Crystal, System, Theory, Remark, Initial-state O 1s binding-energy shift (relative to its element's mean in the defect-free film) [eV], Initial-state O 1s binding-energy shift (relative to the same atom without the defect) [eV]
"In-Ga-Zn oxide (amorphous, 4:2:3 metal atomic ratio)", "O atom (bonded to 1 In, 1 Ga and 1 Zn; 3.20 Å from the defect) at interstitial H (charge +1; as a hydroxyl; nearest metals Zn at 2.4 Å, Zn at 2.5 Å, Zn at 2.6 Å, In at 2.8 Å and In at 3.6 Å)", r2SCAN, "not checked against measurements; a learned potential made the glass; includes a lasting rearrangement of the glass; without the cell's charged background, about 0.2 eV higher per unit of positive charge; with the core hole its sign may differ", -0.06, -0.14